r²SCAN predicts that a neutral arsenic antisite on the indium site (As_In) (site 6 of 7) in In7GaP3As5 (space group P1, no. 1) (calculated in a cell of 32 atoms) has a mean radial shift ⟨Δr⟩ of the defect's first neighbours (negative if inward) of -0.015 angstrom and a maximum host-atom displacement Δr_max of 0.039 angstrom.

r²SCAN predicts that a neutral rhodium monovacancy (V_Rh) in CaRhN (space group P42/mmc, no. 131) (calculated in a cell of 24 atoms) has a mean radial shift ⟨Δr⟩ of the defect's first neighbours (negative if inward) of 0.052 angstrom and a maximum host-atom displacement Δr_max of 0.086 angstrom.

r²SCAN predicts that a neutral cadmium monovacancy (V_Cd) (site 1 of 6) in Cd6ZnS2Se5 (space group R3m, no. 160) (calculated in a cell of 42 atoms) has a mean radial shift ⟨Δr⟩ of the defect's first neighbours (negative if inward) of -0.231 angstrom and a maximum host-atom displacement Δr_max of 0.258 angstrom.

r²SCAN gives a neutral hafnium monovacancy (V_Hf) in HfFe4Pd (space group F-43m, no. 216) (calculated in a cell of 24 atoms) a mean radial shift ⟨Δr⟩ of the defect's first neighbours (negative if inward) of -0.022 angstrom and a maximum host-atom displacement Δr_max of 0.034 angstrom.

r²SCAN predicts that a neutral Fe-on-Pd antisite in Fe2PtPdNi4 (space group P4/mmm) (32-atom cell) has a mean radial shift ⟨Δr⟩ of the defect's first neighbours (negative if inward) of -0.035 angstrom and a maximum host-atom displacement Δr_max of 0.038 angstrom.

GGA-PBEsol gives a neutral tellurium antisite on the calcium site (Te_Ca) (site 1 of 2) in Ca2AgTeO6 (space group P1, no. 1) (calculated in a cell of 30 atoms) a mean radial shift ⟨Δr⟩ of the defect's first neighbours (negative if inward) of -0.172 angstrom and a maximum host-atom displacement Δr_max of 0.588 angstrom.

r²SCAN predicts that a neutral Al vacancy in Mg3Pd4Al (space group I4/mmm) (32-atom cell) has a mean radial shift ⟨Δr⟩ of the defect's first neighbours (negative if inward) of 0.005 angstrom and a maximum host-atom displacement Δr_max of 0.049 angstrom.

r²SCAN gives a neutral Pd-on-Ag antisite in SrPdAg4 (space group F-43m) (24-atom cell) a mean radial shift ⟨Δr⟩ of the defect's first neighbours (negative if inward) of -0.016 angstrom and a maximum host-atom displacement Δr_max of 0.111 angstrom.

r²SCAN predicts that a neutral indium monovacancy (V_In) in InNiSb (space group F-43m, no. 216) (calculated in a cell of 24 atoms) has a mean radial shift ⟨Δr⟩ of the defect's first neighbours (negative if inward) of 0.062 angstrom and a maximum host-atom displacement Δr_max of 0.112 angstrom.

r²SCAN gives a neutral phosphorus antisite on the arsenic site (P_As) (site 2 of 2) in Ga4PAs3 (space group P-4m2, no. 115) (calculated in a cell of 32 atoms) a mean radial shift ⟨Δr⟩ of the defect's first neighbours (negative if inward) of -0.059 angstrom and a maximum host-atom displacement Δr_max of 0.060 angstrom.

GGA-PBEsol predicts that a neutral scandium antisite on the iron site (Sc_Fe) in ScMnFe2C (space group P4/mmm, no. 123) (calculated in a cell of 40 atoms) has a mean radial shift ⟨Δr⟩ of the defect's first neighbours (negative if inward) of 0.139 angstrom and a maximum host-atom displacement Δr_max of 0.139 angstrom.

r²SCAN gives a neutral gallium monovacancy (V_Ga) (next to 5 Ga) in BaPdGa6 (space group P4/mmm, no. 123) (calculated in a cell of 32 atoms) a mean radial shift ⟨Δr⟩ of the defect's first neighbours (negative if inward) of -0.017 angstrom and a maximum host-atom displacement Δr_max of 0.100 angstrom.

r²SCAN predicts that a neutral Mg-on-Cd antisite (site 1 of 3) in MgCd5Te6 (space group P2) (24-atom cell) has a mean radial shift ⟨Δr⟩ of the defect's first neighbours (negative if inward) of -0.035 angstrom and a maximum host-atom displacement Δr_max of 0.039 angstrom.

GGA-PBEsol predicts that a neutral Mn-on-Sc antisite in Sc2MnPt9 (space group P4/mmm) (24-atom cell) has a mean radial shift ⟨Δr⟩ of the defect's first neighbours (negative if inward) of -0.020 angstrom and a maximum host-atom displacement Δr_max of 0.031 angstrom.

r²SCAN gives a neutral lanthanum monovacancy (V_La) in Mg5LaAg4 (space group P4/mmm, no. 123) (calculated in a cell of 40 atoms) a mean radial shift ⟨Δr⟩ of the defect's first neighbours (negative if inward) of 0.005 angstrom and a maximum host-atom displacement Δr_max of 0.236 angstrom.

r²SCAN gives a neutral phosphorus monovacancy (V_P) in ScPd7P2 (space group I4/mmm, no. 139) (calculated in a cell of 30 atoms) a mean radial shift ⟨Δr⟩ of the defect's first neighbours (negative if inward) of -0.005 angstrom and a maximum host-atom displacement Δr_max of 0.097 angstrom.

r²SCAN predicts that a neutral platinum monovacancy (V_Pt) in PtAl4Si (space group P4/mmm, no. 123) (calculated in a cell of 24 atoms) has a mean radial shift ⟨Δr⟩ of the defect's first neighbours (negative if inward) of -0.065 angstrom and a maximum host-atom displacement Δr_max of 0.067 angstrom.

r²SCAN gives a neutral sulfur monovacancy (V_S) in HfZrCS (space group P-3m1, no. 164) (calculated in a cell of 32 atoms) a mean radial shift ⟨Δr⟩ of the defect's first neighbours (negative if inward) of 0.000 angstrom and a maximum host-atom displacement Δr_max of 0.027 angstrom.

r²SCAN gives a neutral manganese monovacancy (V_Mn) (next to 2 Al, 6 Ga and 4 Mn) in Mn3Ga2Al (space group Cmmm, no. 65) (calculated in a cell of 36 atoms) a mean radial shift ⟨Δr⟩ of the defect's first neighbours (negative if inward) of -0.017 angstrom and a maximum host-atom displacement Δr_max of 0.080 angstrom.

rVV10 predicts that a neutral tin antisite on the selenium site (Sn_Se) (site 3 of 5) in HfSn3S3Se5 (space group P3m1, no. 156) (calculated in a cell of 36 atoms) has a mean radial shift ⟨Δr⟩ of the defect's first neighbours (negative if inward) of 0.264 angstrom and a maximum host-atom displacement Δr_max of 1.256 angstrom.

r²SCAN predicts that a neutral N vacancy (site 2 of 2) in Ca3CrN3 (space group Cmcm) (28-atom cell) has a mean radial shift ⟨Δr⟩ of the defect's first neighbours (negative if inward) of 0.087 angstrom and a maximum host-atom displacement Δr_max of 0.117 angstrom.

r²SCAN predicts that a neutral tantalum monovacancy (V_Ta) (site 2 of 4) in Ta8Nb2C5 (space group P-1, no. 2) (calculated in a cell of 30 atoms) has a mean radial shift ⟨Δr⟩ of the defect's first neighbours (negative if inward) of 0.074 angstrom and a maximum host-atom displacement Δr_max of 0.079 angstrom.

r²SCAN gives a neutral germanium antisite on the palladium site (Ge_Pd) (10-fold site) in Ca2Pd6Ge3 (space group P31m, no. 157) (calculated in a cell of 33 atoms) a mean radial shift ⟨Δr⟩ of the defect's first neighbours (negative if inward) of -0.007 angstrom and a maximum host-atom displacement Δr_max of 0.054 angstrom.

r²SCAN predicts that a neutral W vacancy (next to 4 Mo and 4 W) in NbW3Mo2 (space group P4/mmm) (24-atom cell) has a mean radial shift ⟨Δr⟩ of the defect's first neighbours (negative if inward) of -0.022 angstrom and a maximum host-atom displacement Δr_max of 0.034 angstrom.